Computed values

Crystal	System	Functional	Remark	Defect passivation reaction energy, orthorhombic S8 chemical-potential reference, exothermic negative, E_F at midgap of amorphous In2O3 [eV]	E_pass for H2S passivation with H2 evolution, negative if exothermic, E_F = midgap of amorphous In2O3 [eV]
O-deficient site (V_O) with added S close to the a-HfO2/a-In2O3 interface	at a depth of 2.4 Å in amorphous In2O3 from interface 1	r2SCAN meta-GGA	one site in one model; a lower structure may be missing; the passivant doesn't stay bonded at the defect; a nearby site is lower; a lower state of another sort isn't counted; includes a wider rearrangement of the stack; not checked against measurements	-2.01	-1.73